Simulation summary

We ran r²SCAN on orthorhombic Ga5InPt6 [#59] and found that its density is 13.00 g/cc, its E_hull (compound itself excluded from the hull) is 4 meV/atom, its cohesive energy is 4.92 eV/atom and its D(EF) is 0.28 per eV per atom. When a neutral zinc monovacancy (VZn) in wurtzstannite Cu2GeS4Zn is calculated with r²SCAN, the net moment change per monovacancy (ΔM_vac) is 0.00 Bohr magnetons.